Computed values

crystal, method, remark, reaction energy (each species adsorbed separately) [eV]
the reaction cyclo[CH2CH2CHCHCH2CHCHCH]* + O* → cyclo[CH2CHCHCH2CHCHCHCH]* + OH* on Rh(100), rev-vdW-DF2, not checked against measurements, -0.64
reaction RuCp2* → Ru(cyclo[CCHCHCHCH])(Cp)* + H* on Al/Ru-terminated RuAl(110), rev-vdW-DF2, "this method puts whole depositions too far uphill; an adsorbate's ring lies on the surface, and has nearly left its metal", -2.00